| compound | space group | case | theory | remark | result |
|---|---|---|---|---|---|
| rhombohedral titanium fluoride (TiF) | #166 | +2% isotropic strain within the (0001) plane | rVV10 | doubtful: the average over energy may be far from the value at the Fermi level itself, and can even change the other way | electronic density of states near the Fermi level (within about 0.2 eV) 0.444 states/eV per atom; mean Fermi speed 1.089 10⁵ m/s |
| tetragonal Y-Zn-Sn compound YZnSn2 | #129 | - | PBEsol+U+SOC | - | electronic density of states near the Fermi level (within about 0.2 eV) 0.402 states/eV per atom |
| cubic Hf-Nb-Mo compound HfNbMo2 | #225 | - | HSE | - | electronic density of states near the Fermi level (within about 0.2 eV) 0.994 states/eV per atom; mean Fermi speed 6.078 10⁵ m/s |
| 4H-Ag | - | -1% isotropic strain within the (0001) plane | MN12-SX | - | electronic density of states near the Fermi level (within about 0.2 eV) 0.242 states/eV per atom; mean Fermi speed 15.59 10⁵ m/s |
| LaRuAs2 | R-3m | - | optB88-vdW | - | electronic density of states near the Fermi level (within about 0.2 eV) 0.595 states/eV per atom; mean Fermi speed 4.025 10⁵ m/s |
| tetragonal Sr-Hg-Ga compound SrHg3Ga | #107 | cell parameters taken from SrZn3Ga | GGA-PBEsol | - | electronic density of states near the Fermi level (within about 0.2 eV) 0.361 states/eV per atom |
| cubic Sc-Cu-Pd compound Sc2CuPd | #225 | - | r²SCAN | - | electronic density of states near the Fermi level (within about 0.2 eV) 0.673 states/eV per atom; mean Fermi speed 5.423 10⁵ m/s; direction-averaged Drude plasma frequency 5.843 eV; orientationally averaged ρλ figure of merit 8.584 10⁻¹⁶ Ω m² |
| 1T-SiTe2 | - | cell parameters taken from AsTe2 | LDA | - | electronic density of states near the Fermi level (within about 0.2 eV) 0.561 states/eV per atom |